formula  case  method  remark  log10(k_rev/s⁻¹) at 300 °C, per site at unit coverages
the reaction SiBr2I* → SiBrI* + Br* on Si-terminated C49-TiSi2(021) (axes a < c < b)  -  harmonic transition-state theory on rev-vdW-DF2  this method missed its lab check on barriers; the surface itself rearranges; the barrier may be far too high, as the path may not begin at the reactant's lowest pose  1.8
surface step N2H4* + F* → NH2NH* + HF* on an Mo(110) slab carrying 10.7 preadsorbed F atoms per nm²  simulation cell of 1.12 nm² in the surface plane  harmonic transition-state theory on optB88-vdW//rev-vdW-DF2  the same calculation in rev-vdW-DF2 missed its lab check on clean surfaces' barriers; an adsorbed state may be short-lived; the layer has a lower arrangement that the search missed; the layer rearranges into a higher form than its reference, and a lower one may exist  6.3
reaction Ru(acac)3* + O* → Ru(acac)2* + CH3C(O)2CHC(CH3)O* on Ru(0001)  acac: acetylacetonate  harmonic transition-state theory on rev-vdW-DF2  this method missed its lab check on barriers; the saddle is only one stage's, and another may be higher; DFT didn't follow the whole path  -0.7